First-principles data

We ran DFT (PBEsol) on Cr segregated at the Σ7 (21-30)[0001] symmetric tilt grain boundary in hcp Ru (one solute per 0.61 nm² of boundary area) (remark: the same calculation in r2SCAN missed its lab check) and found that its segregation energy from a substitutional site in bulk Ru (negative if bound) (most stable site) is 0.11 eV. When wurtzite Ga<sub>0.75</sub>Sc<sub>0.25</sub>N doped with 2.08% In on the cation sites (0 GPa, Ga<sub>35</sub>Sc<sub>12</sub>InN<sub>48</sub> quasirandom supercell, single configuration, one polar domain) is calculated with r²SCAN+rVV10, the clamped-ion piezoelectric constant e33 is -0.88 C/m², the internal-strain part of the piezoelectric constant e33 is 2.39 C/m² and the clamped-ion elastic constant C33 is 381 GPa. When the reaction Al(CH3)3(g) → Al(CH3)2* + CH3* (dissociative adsorption; Al(CH3)2 goes to the Al rest atom and CH3 to the Al adatom) at an adatom and the nearest rest atom (bare Al and bare Al) on bare AlN(0001) with a (2×2) Al adatom reconstruction (1.00 nm² supercell) is calculated with HSE06-D3(BJ)//r²SCAN+rVV10 (remark: its k-points omit Γ, so the gap may be too wide), the calculated gap of the thin slab with its surface states (before the step) is 1.88 eV, the highest occupied level of the slab (before the step, relative to vacuum) is -4.66 eV, the lowest unoccupied level of the slab (before the step, relative to vacuum) is -2.78 eV and the calculated gap of the thin slab with its surface states (with the products adsorbed) is 1.39 eV. We ran r²SCAN+rVV10 on NO on clean Pt(111) (intact molecule, surface coverage 0.94 nm^-2) (remark: the program warned about an electronic state) and found that its deformation energy of the surface is 0.24 eV, its deformation energy of the adsorbate is 0.11 eV, its interaction energy of the deformed adsorbate and surface is -2.43 eV, its nonlocal dispersion term of the adsorption energy is -0.18 eV, its zero-point energy change on adsorption is 0.07 eV and its highest harmonic wavenumber of the adsorbate is 1529 cm-1. We ran ωB97M-V/C-PCM//B3LYP-D4 on the wet-etch step in which aqueous F⁻ breaks the Si-Cl bond of Si(SiH<sub>3</sub>)<sub>3</sub>-Cl (a model cluster for silicon previously etched with a halogen) (with 3 extra explicit water molecules and 1 M etchant, via an associative route) (remark: this method missed its lab check; rough, as its top isn't a saddle) and found that its Gibbs energy barrier at 25 °C (largest rise from the reactants or any minimum reached first) is 34.8 kJ/mol and its log10 of the Eyring rate per bond in s⁻¹ (25 °C, 1 mol/L of etchant) is 6.7. When Si–N bond cleavage by F⁻ in the silicon nitride cluster model Si(NHSiH<sub>3</sub>)F<sub>2</sub>-NHSiH<sub>3</sub> in aqueous solution (with 3 extra explicit water molecules and 1 M etchant, via an associative route) is calculated with PBE0-D3(BJ)/SMD//B3LYP-D4 (remark: this method missed its lab check), the Gibbs energy of the third intermediate relative to the separated reactants (adduct, 25 °C) is 14.2 kJ/mol, the Gibbs energy of the fourth transition state relative to the separated reactants (Si-N breaks, 25 °C) is 21.2 kJ/mol and the Gibbs energy of the product complex relative to the separated reactants (25 °C) is -25.9 kJ/mol. When hydrolysis of the Ge–O bond in the GeO<sub>2</sub> cluster model Ge(OH)<sub>3</sub>-OGeH<sub>3</sub> by H2O in aqueous solution (model with 3 extra explicit waters, reacting associatively in pure water) is calculated with B3LYP-D4/C-PCM (remark: this method missed its lab check), the Gibbs energy rise at 25 °C (between the two points that set ωB97M-V's barrier) is 60.1 kJ/mol. When Mo(CO)6 adsorbed on a full inhibitor layer of CF3COOH (bound by CF3COOH + NH2* → C2O2F3* + NH3; 3.4 per nm²) on amorphous Si<sub>3</sub>N<sub>4</sub> with 4.3 NH<sub>2</sub> and 4.3 NH per 100 Å² of surface (1.16 nm² surface unit cell, gas-phase pressure of 10 Pa) is calculated with transition-state theory on ωB97M-V//r²SCAN+rVV10 (remark: not checked against measurements; one patch of a glass that a learned potential made; the slab has a lower form; with estimated vibrations), the log10 of the equilibrium fractional coverage by the intact molecule, ignoring reactions (250 °C) is -6.7. We ran r²SCAN (VASP) on He interstitial at the (111) CTB in cubic GaAs (space group F-43m, no. 216) (rotation-type twin, total supercell charge 0) (remark: not checked against measurements) and found that its segregation energy (on the lowest site in the fault, negative if bound) is -0.192 eV. We ran hybrid DFT (HSE06) on In on Ga's site in zinc-blende GaP (space group F-43m) (in its lowest form at each charge) (remark: not checked against measurements) and found that its isotropic principal value of the elastic dipole (positive if it expands the crystal) (charge 0) is 5.3 eV. We ran DD-RSH-CAM on Be on Al's site in ScAl7N8 (space group Cm) (an ordered alloy, on the 2a site with 4 N neighbours at a mean 1.91 Å) and found that its distance from the Be atom to its nearest neighbour, N (charge +1) is 1.76 Å, its displacement of the Be atom from the lattice site (charge +1) is 0.34 Å, its distance from the Be atom to its nearest neighbour, N (charge 0) is 1.69 Å, its displacement of the Be atom from the lattice site (charge 0) is 0.59 Å, its distance from the Be atom to its nearest neighbour, N (charge -1) is 1.79 Å and its displacement of the Be atom from the lattice site (charge -1) is 0.04 Å. When the band of the antisymmetric Al-F stretch of F bonded to two Al (mixed with the skeletal bend at Al bonded to three F and three O; the higher in wavenumber of 2 such; one mode per cell) on fluorinated α-Al2O3(0001), with 15.3 bridging F per nm² (1.4 nm² cell) is calculated with r²SCAN+rVV10 (remark: not checked against measurements), the infrared intensity (per cell, field normal to the surface) is 65 km/mol. We ran DFT (PBEsol) on Hf<sub>0.5</sub>Zr<sub>0.5</sub>O<sub>2</sub> (Pca2₁) doped with Ce at 6.25% of the cation sublattice ((001) film with ε<sub>xx</sub> = ε<sub>yy</sub> = -1% in the film plane, one Hf<sub>15</sub>Zr<sub>15</sub>Ce<sub>2</sub>O<sub>64</sub> SQS supercell, homogeneous reversal, former spacer layers carrying the polarization afterwards and former polar layers acting as spacers) (remark: not checked against measurements) and found that its switching barrier is 47.5 meV per formula unit, its energy of the reversed state relative to the start, with the dopants left in place is -0.4 meV per formula unit and its spontaneous polarization (half the charge switched along c) is 54.5 μC/cm². We ran r²SCAN+rVV10 on a C atom (bonded to 3 H and C; 2.5 Å above the adsorbate-free surface's top heavy atom; one of 2 alike) of intact adsorbed AlEt3 on O-covered Mo(110) (0.50 ML, threefold sites, 2×1) (adsorbed at a surface density of 0.89 × 10¹⁴ per cm²) (remark: at best metastable, as a reacted form is lower) and found that its shortest bond length C-H is 1.09 Å, its longest bond length C-H is 1.10 Å and its bond length C-C is 1.53 Å. We ran scalar-relativistic r²SCAN on an isolated neutral Ca–Tc atom pair (lowest electronic state identified) and found that its energy of the next electron configuration found above the lowest (1.6 Å apart) is 0.86 eV, its energy of the next electron configuration found above the lowest (1.8 Å apart) is 0.16 eV, its energy of the next electron configuration found above the lowest (2 Å apart) is 0.83 eV and its energy of the next electron configuration found above the lowest (2.2 Å apart) is 0.54 eV. We ran ωB97M-V/C-PCM//B3LYP-D4 on the oxidative attack of aqueous H<sub>2</sub>O<sub>2</sub>, together with HF, on the Ge–Si bond of the SiGe model cluster Ge(SiH<sub>3</sub>)(OH)<sub>2</sub>-SiH<sub>3</sub> (stepwise oxidation mechanism, with 3 additional explicit waters, etchant as a preformed complex at 1 M) (remark: this method missed its lab check; the change with temperature is unreliable; ωB97M-V's barriers for Ge and SiGe are far above those from measured etch rates) and found that its log10 of the Eyring rate per bond in s⁻¹ (80 °C, 1 mol/L of preassociated etchant) is 2.0. We ran ωB97M-V/SMD//B3LYP-D4 with no outer waters on TiOCl<sub>4</sub>²⁻ (aq) (square pyramidal, singlet) and found that its intrinsic atomic orbital charge on Ti is 1.09 e, its mean intrinsic atomic orbital charge per Cl ligand is -0.60 e and its intrinsic atomic orbital charge on the oxo ligand is -0.67 e. We ran DFT (r2SCAN) on an O atom (bonded to 2 In and 2 Zn; 2.96 Å from the defect) at interstitial H (charge +1; as a hydroxyl; nearest metals Zn at 2.4 Å, In at 2.8 Å, Zn at 2.8 Å, Zn at 2.8 Å and In at 2.9 Å) in amorphous indium-zinc oxide (1:5 In:Zn) (remark: not checked against measurements; a learned potential made the glass; includes a lasting rearrangement of the glass; without the cell's charged background, about 0.2 eV higher per unit of positive charge; with the core hole its sign may differ) and found that its initial-state O 1s binding-energy shift (relative to its element's mean in the defect-free film) is -0.14 eV and its initial-state O 1s binding-energy shift (relative to the same atom without the defect) is 0.09 eV. We ran r²SCAN ΔSCF on the point defect F<sub>O</sub> in tetragonal SrTiO<sub>3</sub> (space group I4/mcm, no. 140) (charge +1, on the O site with 2 Ti at 1.96 Å and 4 Sr at 2.67 to 2.85 Å, atom: O with 2 Ti at 1.81 to 2.02 Å and 4 Sr at 2.68 to 2.91 Å, 3.9 Å from the defect) (remark: such values missed their lab check) and found that its core-level O 1s binding-energy shift (relative to the same site in the perfect crystal) is 0.51 eV, its core-level O 1s binding-energy shift (relative to the mean over O's sites in the perfect crystal) is 0.50 eV, its initial-state part of the O 1s shift (relative to the same site in the perfect crystal) is 0.44 eV and its final-state (screening) part of the O 1s shift (relative to the same site in the perfect crystal) is 0.07 eV. We ran DFT (r2SCAN) on a stack of amorphous Al2O3 on ZnO(11-20) (at interface 2) (remark: one small model of the interface; the same calculation in HSE06 missed its lab check) and found that its valence band offset (VBM of ZnO less that of amorphous Al2O3) is 0.70 eV and its conduction band offset (CBM of amorphous Al2O3 less that of ZnO) is 2.44 eV. When In on Ga's site next to a vacancy of Ga in β-Ga2O3 (space group C2/m) (in its lowest form at each charge) is calculated with DFT (r2SCAN) (remark: not checked against measurements), the relaxation volume (charge -2, Fermi level at the valence band top) is 8.2 Å³ and the relaxation volume (charge -2, Fermi level at the conduction band bottom) is -6.2 Å³. We ran hybrid DFT (HSE06) on the point defect Al<sub>Pb</sub> in macedonite (PbTiO<sub>3</sub>) and found that its distance from the Al atom to its nearest neighbour, O (charge +1) is 1.79 Å, its displacement of the Al atom from the lattice site (charge +1) is 1.30 Å, its distance from the Al atom to its nearest neighbour, O (charge 0) is 1.79 Å and its displacement of the Al atom from the lattice site (charge 0) is 1.31 Å. We ran HISS on a substitutional nitrogen impurity (N_O) in amorphous In-Ga-Zn-O of composition In:Ga:Zn = 1:1:2 (remark: a learned potential made the glass; not checked against measurements, and a related check on crystals missed; a single hole may be bound too weakly) and found that its standard deviation over sites of the transition level (+1/0) is 0.51 eV, its standard deviation over sites of the transition level (0/-1) is 0.37 eV, its standard deviation over sites of the transition level above valence band (+1/0) is 0.51 eV and its standard deviation over sites of the transition level above valence band (0/-1) is 0.35 eV. We ran HSE06 on r²SCAN geometries on hexagonal SiC (space group P6<sub>3</sub>mc, no. 186) (4H polytype, [10-10] uniaxial compression, all other stress components zero) (remark: not checked against measurements) and found that its ideal compressive strength (estimated at r2SCAN's peak strain) is 76.4 GPa. When the reaction CH2CHCH* → CH2CCH* + H* on Al/Rh-terminated RhAl(110) is calculated with rev-vdW-DF2 (remark: this method missed its lab check), the activation barrier from the adsorbed reactant is 0.82 eV. We ran DFT (PBEsol) on O interstitial in an O-enriched TiN(001)/a-Ta<sub>2</sub>O<sub>5</sub>/TiN(001) stack (+5.2 O/nm²) (in the electrode, 2.3 Å from interface 1, 8.6×10¹³ cm⁻²) (remark: one site in one model; the defect moves or rebonds away from this site; includes a wider rearrangement of the stack; only its sign was checked against measurements) and found that its shift of the electron barrier (positive if the effective work function rises) is -0.06 eV. When the point defect S<sub>O</sub> in baddeleyite-type HfO<sub>2</sub> (O site, CN = 3 (Hf), d<sub>avg</sub> = 2.08 Å, M = 0 μB (q = +6), 1 μB (q = +5), metastable at q = +5) is calculated with HISS (remark: it has rearranged away from the named sites; the same atoms are lower as another defect; one charge is never the lowest (negative U); an unsure charge correction; this method missed its lab check), the transition level above valence band (+6/+5) is 3.53 eV and the transition level below conduction band (+6/+5) is 3.05 eV. We ran harmonic transition-state theory on optB88-vdW//rev-vdW-DF2 on the reaction RhO(cod)* → Rh(cod)* + O* on Rh(111) (cod: 1,5-cyclooctadiene) (remark: the same calculation in rev-vdW-DF2 missed its lab check on barriers) and found that its log10 of the forward rate constant in s⁻¹ (200 °C) is 11.6, its log10 of the forward rate constant in s⁻¹ (300 °C) is 11.8, its log10 of the forward rate constant in s⁻¹ (400 °C) is 11.9 and its log10 of the backward rate constant in s⁻¹ (300 °C, per site at unit coverages) is 10.4. We ran HSE06 + transition-state theory with r²SCAN prefactors on molecular H<sub>2</sub> at an interstitial site in a-In-Ga-O (In:Ga atomic ratio 1:1) (mean over sites next to voids) (remark: a learned potential made the glass; not checked against measurements) and found that its log10 of the lowest-barrier hop's rate per second (charge 0, H2 moves to another place, at 100 °C) is -0.6, its log10 of the lowest-barrier hop's rate per second (charge 0, H2 moves to another place, at 250 °C) is 3.1 and its log10 of the lowest-barrier hop's rate per second (charge 0, H2 moves to another place, at 400 °C) is 5.1. When orthorhombic PtF<sub>6</sub> (space group Pnma, no. 62) is calculated with RPBE//rev-vdW-DF2 (remark: not checked against measurements; open d shells are described poorly without a U), the harmonic enthalpy of formation at 298 K (from solid Pt and F2 gas at 1 bar) is -1.036 eV/atom. We ran transition-state theory on ωB97M-V//r²SCAN+rVV10 on the reaction aniline → NHPh* + H* (by N-H scission, opening one of the surface's Si-Ge bonds) on Si0.5Ge0.5(100)-(2×1), with one H on each dimer atom (1.22 nm² cell, gas at 10 Pa) (remark: r2SCAN+rVV10 missed its lab check on sticking probabilities; one random arrangement of the alloy) and found that its Arrhenius activation energy of the reaction from the adsorbed state (250 °C) is 0.92 eV, its log10 of the rate constant of the reaction from the adsorbed state in s⁻¹ (250 °C) is 2.3, its log10 of the reverse rate constant in s⁻¹ (250 °C) is 1.3 and its log10 of the forward rate per site in s⁻¹, ignoring the reverse reaction (250 °C) is -5.8. We ran r²SCAN ΔSCF on the Sn<sub>In</sub>–O<sub>i</sub> pair in c-In<sub>2</sub>O<sub>3</sub> (charge +1, on the In site with 6 O at 2.13 to 2.23 Å, atom: In with 7 O at 2.15 to 2.23 Å, 2.2 Å from the defect) (remark: such values missed their lab check, which had only other elements) and found that its core-level In 3d binding-energy shift (relative to the same site in the perfect crystal) is 0.32 eV, its core-level In 3d binding-energy shift (relative to the mean over In's sites in the perfect crystal) is 0.33 eV, its initial-state part of the In 3d shift (relative to the same site in the perfect crystal) is 0.27 eV and its final-state (screening) part of the In 3d shift (relative to the same site in the perfect crystal) is 0.05 eV.